DFT results

monoclinic CoTcO5 in C2/c | HSE06 hybrid DFT | largest absolute integrated magnetization in any Co atomic sphere: 2.79 Bohr magnetons
monoclinic Ag2Au3In2 in C2/m | r2SCAN meta-GGA | DOS at the Fermi level: 0.29 per eV per atom
ScCo2C in P6222 | r2SCAN meta-GGA | formation energy: -0.25 eV/atom
triclinic Ba6Co5O15 in P1 | r²SCAN+U | depth of the other spin channel's band edge below the valence band maximum: 0.07 eV | absolute difference between majority- and minority-spin CBM energies: 0.13 eV
Ca2InAl in P4/mmm | r2SCAN meta-GGA | DOS at the Fermi level: 0.47 per eV per atom
Lu2CH2 in P-3m1 | r2SCAN meta-GGA | imaginary part of the interband dielectric function at 0.5 eV: 0.00 | imaginary part of the interband dielectric function at 0.75 eV: 0.06 | imaginary part of the interband dielectric function at 1 eV: 1.6 | imaginary part of the interband dielectric function at 1.25 eV: 6.9 | imaginary part of the interband dielectric function at 1.5 eV: 6.7 | imaginary part of the interband dielectric function at 2 eV: 9.0
rhombohedral Sc4Ru2RhIn in R-3m | r2SCAN meta-GGA | Sc 3d electron count per atom (filled states): 1.8 | scandium 3d band centre (filled states only, Fermi level at zero): -2.09 eV | Ru 4d electron count per atom (filled states): 7.5 | ruthenium 4d band centre (filled states only, Fermi level at zero): -1.98 eV | Rh 4d electron count per atom (filled states): 8.4 | rhodium 4d band centre (filled states only, Fermi level at zero): -2.83 eV
monoclinic VNi4Zn in C2/m | r2SCAN meta-GGA | V-3d N(E_F) per eV per V atom: 1.25 | Ni-3d N(E_F) per eV per Ni atom: 0.72 | Zn-3d N(E_F) per eV per Zn atom: 0.021